Computed values

When the reaction O-GaMe2* + OH → O-GaMe(CH2)* + H2O (hydrogen abstraction by a radical; following O-H* + GaMe3 → O-GaMe2* + CH4; the grafted Ga is bonded to one O and one OH of the surface) on α-cristobalite SiO2(101) surface with 4.9 single silanol groups/nm² (1.63 nm² cell) is calculated with r2SCAN+rVV10, the highest occupied level of the slab relative to the vacuum level before the reaction is -6.75 eV, the vacuum-referenced LUMO level of the slab prior to the reaction is -1.49 eV, the top of the slab's occupied states referenced to vacuum after the step once any gaseous product has left is -5.97 eV and the E_LUMO − E_vac of the slab after reaction, with any gaseous byproduct removed is -2.86 eV. We ran RPBE on r2SCAN geometries on substitutional tantalum on an ruthenium site in a-Ru80P20 (mean over sites) (remark: the same calculation in r2SCAN missed its lab check; a learned potential made the glass; sites were chosen for an easy hop of the host's atom) and found that its ΔQ relative to Ru self-diffusion (ΔE_m − E_b, vacancy mechanism, E_b > 0 for attraction) is -0.54 eV. We ran DD-r2SCAN on Ge on Si's site next to Pt on Si's site in diamond cubic Si [Fd-3m] (net spin 1 μB at charge +1 and 0 μB at charge 0) (remark: the spin is unsure; the pair isn't bound at some charges) and found that its (+1/0) level relative to the valence band maximum is 0.40 eV and its donor ionization energy (+1/0) is 0.75 eV. We ran r2SCAN+rVV10 on the reaction O-H* + GaCl3 → O-GaCl2* + HCl (first ligand exchange) on bixbyite In2O3(111) ALD starting surface with 3.4 bridging hydroxyls (OH) per nm² (1.78 nm² cell) (remark: this method missed its lab check on barriers; other bonds change too; the saddle covers only part of the step) and found that its ΔE‡ (from the adsorbed state) is 1.49 eV, its relative energy of the transition state (zero = separated reactants) is -1.24 eV, its reverse activation energy from an intermediate is 1.52 eV and its overall reaction barrier, maximum energy rise from any state to a subsequent state, including product desorption is 1.64 eV. When Rh_i in wurtzite gallium mononitride [P63mc, hexagonal] (charge 0, spin 1/2, about C1 symmetry, nucleus: Ga with 4 N at 1.89 to 2.12 Å and 1 Rh at 2.30 Å, 2.3 Å from the atom with the most spin) is calculated with PBEsol on HSE06 geometries (remark: the isotropic part lacks core polarization), the isotropic hf interaction constant a of ⁶⁹Ga is -42.2 MHz and the ⁶⁹Ga anisotropic hyperfine parameter b (A∥ = a + 2b) is 4.06 MHz. We ran ωB97M-V/SMD//B3LYP-D4 on the first intermediate in the aqueous cleavage of the Zr-N bond of Zr(OH)3-NHZr(OH)3 (a cluster model of the oxidised surface of a nitride of Zr) by HF2⁻ (3 further explicit waters, etchant at 1 mol/L, a path on which the metal first binds the new group; at this point: with the bond whole and a new group other than water on the metal) and found that its Wiberg index of the scissile Zr–N bond to the leaving group is 0.49. We ran transition-state theory on r2SCAN+rVV10 on an individual Os atom on the (111) surface of Cu (remark: this method missed its lab check on barriers; only a scale, as the barrier is under 3 kT) and found that its site-to-site jump frequency per path along the easiest direction at 25 °C is 5.2e+11 s⁻¹, its site-to-site jump frequency per path along the easiest direction at 100 °C is 6.4e+11 s⁻¹, its site-to-site jump frequency per path along the easiest direction at 250 °C is 8.1e+11 s⁻¹ and its site-to-site jump frequency per path along the easiest direction at 400 °C is 9.2e+11 s⁻¹. When Co [P63/mmc] (in tension along [2-1-13], other stresses relaxed) is calculated with PBEsol, the spacing of the Co-Co neighbours stretched most by the load at 0% strain in tension is 2.439 Å, the spacing of the Co-Co neighbours stretched most by the load at 1% strain in tension is 2.460 Å, the spacing of the Co-Co neighbours stretched most by the load at 2.5% strain in tension is 2.493 Å, the spacing of the Co-Co neighbours stretched most by the load at 5% strain in tension is 2.550 Å and the spacing of the Co-Co neighbours stretched most by the load at 7.5% strain in tension is 2.614 Å. We ran r2SCAN on Y migration by the vacancy mechanism in TiB2 [P6/mmm] (on Ti's site, paired with a vacancy of Ti) (remark: this method missed its lab check; may not be converged with the cell's size) and found that its diffusion activation energy at constant vacancy concentration is 5.95 eV. When substitutional N on the O site in amorphous Ga-Zn-O (Ga:Zn = 1:2) (mean over sites) is calculated with r2SCAN (remark: a learned potential made the glass; not checked against measurements, and a related check on crystals missed; a single hole may be bound too weakly), the correlation energy U including structural relaxation is 0.58 eV. When W substituting for Co at the coincidence interface of Si-terminated CoSi2(111) with Ta-terminated WC-type TaN(0001) (one solute atom per 0.86 nm², matched at 7:12 surface cells, rotated by 10.9°, TaN strained by -2.2% and -2.2%) is calculated with r2SCAN (remark: not checked against measurements; an idealized interface, with no sites tried inside the TaN; the conductor would break within itself first), the free-surface segregation energy from its most stable form, off the lattice sites beside an empty Co site, in bulk CoSi2 (negative if bound) (solute on the CoSi2 fracture surface) is -0.81 eV. We ran optB86b-vdW on a parallel bilayer of MgBr2 on HfSe2 midway between AbC AbC and AbC BcA stacking (sites lettered from the bottom, anions in capitals, strained to a common lattice) (remark: not checked against measurements) and found that its Δφ (electrostatic potential in vacuum, above minus below) is 108.0 mV. When SiH3 adsorbed on Si-terminated NbSi2(10-12) precovered with 7.8 CH3 per nm² (1.53 nm² cell) is calculated with rev-vdW-DF2 (remark: the surface itself rearranges; the layer rearranges into a higher form than its reference, and a lower one may exist; may include a further rebuilding of the surface), the minimum adsorbate–surface Si–Nb distance is 2.61 Å, the shortest silicon-silicon bond from adsorbate to surface is 2.67 Å, the minimum adsorbate–surface H–Nb distance is 1.94 Å and the longest intra-adsorbate Si-H bond length is 1.65 Å. We ran binary-encounter-Bethe (BEB) theory on Hartree-Fock orbitals with an ωB97M-V threshold on gaseous B(CH2Ph)Cl2 (name: (benzyl)dichloroborane) (remark: this method missed its lab check) and found that its peak value of the total electron ionisation cross-section Q_ion is 22.2 Å². When Os on Pd's site in Pd2Si [P-62m] (the lowest of the inequivalent sites, rich limits set by the pure elements or spontaneous vacancies, ignoring other compounds) is calculated with optB86b-vdW on r2SCAN geometries (remark: not checked against measurements), the defect formation energy of dissolved Os, Pd-rich chemical potentials, bulk Os reference is 1.55 eV and the defect formation energy of dissolved Os, Si-rich chemical potentials, bulk Os reference is 0.54 eV. We ran HSEsol on the (Ca_Ga + Si_Ga) complex in beta-gallia (in its lowest form at each charge) (remark: not checked against measurements) and found that its V_rel (q = 0) is 7.3 Å^3, its rate of change of formation energy with (001) in-plane biaxial tensile strain at charge 0 is -163 meV/% and its dE_f/dε (uniaxial stress ∥ [100], tensile ε > 0, q = 0) is -46 meV/%. When the recoil ejection of O from the surface of initially clean TiN(100) with 16.8 O atoms added per nm² (kick along the outward normal to the O atom, which has 2 O-Ti bonds to the surface and lies 3.24 Å below the highest atom, 0.71 nm² cell at 0 K, one trajectory after a recoil of 10.56 eV) is calculated with r2SCAN molecular dynamics, the outward normal displacement of O at t = 4.87 fs is 0.54 Å, the outward normal displacement of O at t = 10.35 fs is 1.07 Å, the outward normal displacement of O at t = 15.91 fs is 1.51 Å, the outward normal displacement of O at t = 24.33 fs is 2.03 Å, the outward normal displacement of O at t = 34.95 fs is 2.56 Å and the outward normal displacement of O at t = 47.65 fs is 3.07 Å. When the band of the S-H stretch of weakly hydrogen-bonded SH2 bonded to Zn (one mode per cell) at the reacting site after the step S-H* + HfCl4 → S-HfCl3* + HCl on zinc-blende ZnS(110) with 1 ML of H2S (one per surface Zn), one-third dissociated into SH and H (1.2 nm² cell) is calculated with rev-vdW-DF2 (remark: the product may have lower forms), the average length of the stretching bonds is 1.378 Å. When Mg_Ga in GaAl3P4 [P-43m, cubic] (an ordered alloy, with the pure elements as reservoirs) is calculated with HSE06 (remark: not checked against measurements), the E_form (E_F at midgap) is 0.35 eV, the stable charge state q at midgap E_F is -1 e and the defect formation energy at the valence band maximum (q = -1) is 1.50 eV. When the (N_S + N_S) complex in 2H-tungsten(IV) sulfide (2H polytype, at the measured lattice, charge 0, Cs symmetry, local vibrational mode: the highest of 8, shared by the defect's N and N) is calculated with RPBE, the harmonic frequency ω is 608 cm⁻¹. When the (Sc_Hf + Sc_Hf) complex in baddeleyite-type hafnium dioxide (charge -1, spin 1/2, about C1 symmetry, nucleus: Sc with 7 O at 2.06 to 2.26 Å, part of the defect, 2.14 Å from the atom with the most spin) is calculated with r2SCAN on HSE06 geometries (remark: transition-metal guests' couplings missed their lab check; this charge is never the stable one), the scandium-45 isotropic hyperfine constant is -16.4 MHz and the (A_∥ − a_iso)/2 for the ⁴⁵Sc nucleus is 0.38 MHz. We ran r2SCAN on an extra C atom in amorphous WN (mean over cells, without zero-point energy) (remark: not checked against measurements; a most stable site has a host atom moved to another place, and a lower one may have been missed; a lower path may have been missed; a cell of the glass isn't fully settled; the settled glass's own saddles weren't calculated, which makes the barrier unsure; an unconverged hop may be higher; for H in metallic glasses such barriers are mostly above the measured ones; a learned potential made the glass) and found that its diffusion barrier is 3.51 eV. When the first intermediate in the aqueous cleavage of the Si-O bond of SiF3-OH by water (helped by H3PO4) (3 further explicit waters, etchant at 1 mol/L, associative path; at this point: adduct) is calculated with ωB97M-V/SMD//B3LYP-D4, the Wiberg index of the scissile Si–O bond to the leaving group is 0.71, the IAO atomic charge at the Si centre is 2.04 e and the net atomic charge of the leaving O from IAO population analysis is -0.88 e. We ran optB88-vdW//rev-vdW-DF2 on the reaction SiN(CH2CH(CH3)(O))(CH3)2* → dmap* + Si* on Ni(111) (dmap: 1-dimethylamino-2-propoxide) (remark: the same calculation in rev-vdW-DF2 missed its lab check) and found that its activation energy from the adsorbed reactant is 0.24 eV.